Ba2AuSe (Pmmn); PET-OMat-S (machine-learned potential); min. optical phonon freq. at Γ (imag. as negative) 34.42 cm⁻¹
AlCoVTi (F-43m, no. 216); PBEsol; min. optical phonon freq. at Γ (imag. as negative) 220.5 cm⁻¹
Zr4Sb2AsP (P-3m1, no. 164); PBEsol; min. optical phonon freq. at Γ (imag. as negative) 93.93 cm⁻¹
HgZn3S3Te (P3m1); Stillinger-Weber (force field); min. optical phonon freq. at Γ (imag. as negative) 49.31 cm⁻¹
Cu3Ag5 (I4mm, no. 107); MACE-MPA-0 (machine-learned potential); min. optical phonon freq. at Γ (imag. as negative) 76.38 cm⁻¹
CoAg3Cu2 (C2/m); r²SCAN; min. optical phonon freq. at Γ (imag. as negative) -40.89 cm⁻¹
NiCo2Fe3 (P4mm, no. 99); PET-OMat-S (machine-learned potential); min. optical phonon freq. at Γ (imag. as negative) 80.92 cm⁻¹
Al2Cu4Ni (R3m, no. 160); EAM (force field); min. optical phonon freq. at Γ (imag. as negative) 31.74 cm⁻¹
Ba4SbBr5 (C2/m, no. 12); PBEsol; min. optical phonon freq. at Γ (imag. as negative) 19.20 cm⁻¹
SnNiPd (P2_1/m, no. 11); PET-OMat-S (machine-learned potential); min. optical phonon freq. at Γ (imag. as negative) 71.02 cm⁻¹
Sc4TiN5 (I4/mmm); PBEsol; min. optical phonon freq. at Γ (imag. as negative) 164.4 cm⁻¹
Ga4NiRu2La (R-3m, no. 166); PBEsol; min. optical phonon freq. at Γ (imag. as negative) 82.95 cm⁻¹
InCuAg4 (Amm2, no. 38); PBEsol; min. optical phonon freq. at Γ (imag. as negative) 47.39 cm⁻¹
Sc2AsSe (R-3m, no. 166); MACE-MPA-0 (machine-learned potential); min. optical phonon freq. at Γ (imag. as negative) 136.1 cm⁻¹
NbTi2B4 (Immm, no. 71); MACE-MPA-0 (machine-learned potential); min. optical phonon freq. at Γ (imag. as negative) 218.6 cm⁻¹
Co5Pd (P4/mmm); MEAM (force field); min. optical phonon freq. at Γ (imag. as negative) 97.38 cm⁻¹
ZnRuSc4 (P4/mmm, no. 123); PBEsol; min. optical phonon freq. at Γ (imag. as negative) 76.91 cm⁻¹
Al2Ga2NP3 (R3m, no. 160); SevenNet-0+D3(BJ) (machine-learned potential); min. optical phonon freq. at Γ (imag. as negative) 68.26 cm⁻¹
Rb4SeTe (R-3m, no. 166); PBEsol; min. optical phonon freq. at Γ (imag. as negative) 35.62 cm⁻¹; average high-frequency dielectric constant 3.479; directionally averaged long-wavelength refractive index 1.865
Au2Ag2SnBi (I4mm); SevenNet-0 (machine-learned potential); min. optical phonon freq. at Γ (imag. as negative) 25.11 cm⁻¹
In2BP3 (I-4m2, no. 119); PBEsol; min. optical phonon freq. at Γ (imag. as negative) 52.46 cm⁻¹
In5Te2Se2S (R3m, no. 160); r²SCAN; min. optical phonon freq. at Γ (imag. as negative) 29.48 cm⁻¹
Mg3AuZn2 (P4/mmm); PBEsol; min. optical phonon freq. at Γ (imag. as negative) 75.69 cm⁻¹
Y5RuCu4 (P4/mmm); PBEsol; min. optical phonon freq. at Γ (imag. as negative) 45.58 cm⁻¹